1. vapor-phase ligand metathesis of WF₆ with GeH₄ giving WHF₅ and GeH₃F: ωB97X-D3(BJ) activation entropy ΔS‡ at 298 K and 1 bar for the singlet pathway from isolated reactants -127.9 J/(mol K), zero-point vibrational energy contribution to the enthalpy of activation from separated reactants along the singlet path 9.0 kJ mol⁻¹
2. the gas-phase oxidative addition Pt(CH3)2(CO)2 + CH3OH → PtH(CH3O)(CH3)2(CO)2: ωB97X-D3(BJ) activation entropy ΔS‡ at 298 K and 1 bar for the singlet pathway from isolated reactants -173.8 J/(mol K), zero-point vibrational energy contribution to the enthalpy of activation from separated reactants along the singlet path -6.7 kJ mol⁻¹
3. vapor-phase ligand metathesis of SnHCl with SiH₄ giving SnH₂ and SiH₃Cl: ωB97X-D3(BJ) activation entropy ΔS‡ at 298 K and 1 bar for the singlet pathway from isolated reactants -141.2 J/(mol K), zero-point vibrational energy contribution to the enthalpy of activation from separated reactants along the singlet path 6.9 kJ mol⁻¹
4. gas-phase silylation reaction NbI₅ + SiH₂Cl₂ → Nb(SiHCl₂)I₄ + HI: ωB97X-D3(BJ) activation entropy ΔS‡ at 298 K and 1 bar for the singlet pathway from isolated reactants -185.2 J/(mol K), zero-point vibrational energy contribution to the enthalpy of activation from separated reactants along the singlet path -2.8 kJ mol⁻¹
5. gas-phase ligand exchange via proton transfer Ga(CH₃)₃ + CH₃CH(CH₃)OH → Ga(CH₃CH(CH₃)O)(CH₃)₂ + CH₄: ωB97X-D3(BJ) activation entropy ΔS‡ at 298 K and 1 bar for the singlet pathway from isolated reactants -179.6 J/(mol K), zero-point vibrational energy contribution to the enthalpy of activation from separated reactants along the singlet path -4.4 kJ mol⁻¹
6. gas-phase protolysis Rh(CH2CHCHCH2)Cp + CH₃SH → Rh(CH₂CHCHCH₂)(CH₃S) + CpH: ωB97X-D3(BJ) activation entropy ΔS‡ at 298 K and 1 bar for the singlet pathway from isolated reactants -169.1 J/(mol K), zero-point vibrational energy contribution to the enthalpy of activation from separated reactants along the singlet path -5.4 kJ mol⁻¹
7. gas-phase ligand exchange between SiH₃N(CH₃)₂ and In(CH₃)₃ to give SiH₂(CH₃)(N(CH₃)₂) and InH(CH₃)₂: ωB97X-D3(BJ) activation entropy ΔS‡ at 298 K and 1 bar for the singlet pathway from isolated reactants -204.5 J/(mol K), zero-point vibrational energy contribution to the enthalpy of activation from separated reactants along the singlet path 11.3 kJ mol⁻¹
8. gas-phase conversion of BBrI₂ to BI₃ via protonolysis by HI with release of HBr: ωB97X-D3(BJ) activation entropy ΔS‡ at 298 K and 1 bar for the singlet pathway from isolated reactants -147.2 J/(mol K), zero-point vibrational energy contribution to the enthalpy of activation from separated reactants along the singlet path -3.9 kJ mol⁻¹